Computed values

Compound  Case  Functional  Remark  Result
Σ11 (554)/(-1-18)[1-10] asymmetric tilt grain boundary in fcc Cu  -  r2SCAN + Landauer transport  this method missed its lab check; may depend on the cell's size; the boundary changed form in its last relaxation  specific resistance 0.154 fΩ m²; mean electron reflection probability (incident from the (554) grain) 14.5 %; mean electron reflection probability (incident from the (-1-18) grain) 15.0 %; Landauer conductance per area 0.9542 ×10¹⁵ S/m²
non-crystalline In–Ga–Zn oxide with [In]:[Ga]:[Zn] = 2:1:2  O atom (of a hydroxyl; neighbours Zn at 2.01 Å (which has 5 O), In at 2.25 Å (4 O); H at 0.981 Å; 0.98 Å from the defect) at interstitial H (charge -1; as a hydroxyl; nearest metals Zn at 2.4 Å, Zn at 2.4 Å, Zn at 2.6 Å, In at 2.9 Å and In at 3.0 Å)  r2SCAN ΔSCF  a learned potential made the glass; it may ionize in a larger cell; metals trap two of the electrons, and in HSE06 such forms are almost never as stable as charge +1; includes a lasting rearrangement of the glass; without the cell's charged background, about 0.2 eV higher per unit of positive charge  core-level O 1s binding-energy shift (relative to its element's mean in the defect-free film) 0.00 eV